DFT results

- amorphous Si₃₆N₂₂C₂₈H₅₄ (SiCN:H, [H] = 39 at.%), reaction Si-CH3 + H2O → Si-OH + CH4 of one molecule with one Si-CH3 bond, scissile bond of 1.85 Å chosen to give a low-energy product, attacked Si center bearing 2 N and 2 C, departing C bearing 3 H and 1 Si, angled 108°, 110° and 114° from that bond: r2SCAN on r2SCAN+rVV10 geometries (remark: the same calculation in r2SCAN+rVV10 missed its lab check on reaction energies; the glass is a bond-switching model) reaction energy (from the free gas and the empty glass, with the by-product removed to the gas, negative if favourable) -1.85 eV
- elementary step CHCHC(O)CHC* + * → CCHC(O)CHC* + H* on Ru(0001): r2SCAN+rVV10//rev-vdW-DF2 (remark: not checked against measurements) reaction energy (each species adsorbed separately) -0.31 eV
- elementary step CF₄* + * → CF₃* + F* on Rh(111): r2SCAN+rVV10//rev-vdW-DF2 (remark: not checked against measurements; the slab's lower magnetic state isn't used) reaction energy (each species adsorbed separately) -0.36 eV
- surface reaction CH₃NCH₂* → CH₂NCH₂* + H* on the Ni-terminated δ-Ni₂Si(100) surface (axes b < a < c): RPBE//rev-vdW-DF2 (remark: not checked against measurements) reaction energy (each species adsorbed separately) 0.61 eV
- Mo(PF₂)(PF₃)* fragmentation step giving Mo(PF₂)* + PF₃* on an Mo(110) slab: RPBE//rev-vdW-DF2 (remark: this method puts whole depositions too far uphill) reaction energy (each species adsorbed separately) 0.28 eV
- AlH₂(CH₃)* → AlH(CH₃)* + H* on Al/Sc-terminated Al₃Sc(111): rev-vdW-DF2 (remark: this method puts whole depositions too far uphill) reaction energy (each species adsorbed separately) -0.36 eV
- HCl* + O* → OH* + Cl* on RuAl (100), Al-terminated surface: r2SCAN+rVV10//rev-vdW-DF2 (remark: not checked against measurements) reaction energy (each species adsorbed separately) -2.02 eV
- bare Ir(111), reaction SiH2Cl2 → SiH2Cl* + Cl* (dissociative adsorption), 1.02 nm² cell: r2SCAN+rVV10 (remark: not checked against measurements; other bonds change too) reaction energy (from the separated reactants to the product) -2.68 eV